Formula & System & Functional & Remark & Mean length of the stretching bonds [Å] & Cartesian force constant between the bond's two atoms (along the bond) [eV/Å²] & Share of the named motion in the band [%] \\
\hline
α-cristobalite SiO$_{2}$(101) with a single-silanol density of 4.9 nm⁻² & band of the Si-O stretch of O bonded to Ir and Si (one mode per cell) at the reacting site after the step O-H* + Ir(MeCp)(chd) → O-Ir(chd)* + MeCpH (chd = 1,3-cyclohexadiene), lateral cell size 1.6 nm² & r²SCAN+rVV10 & the product may have lower forms & 1.620 & 25.4 & 75 \\